Calculated properties

We ran LDA (VWN) on ThCr2Si2-type Ru2BaAs2 (I4/mmm, no. 139) and found that its electronic DOS in a window of about ±0.2 eV centered on the Fermi energy is 0.347 states/eV per atom.
When CuSbSeTe (R-3m, no. 166) is calculated with DFT (LDA) (remark: doubtful: the gap is so narrow that the bands may be inverted), the electron effective mass is 0.10 m0.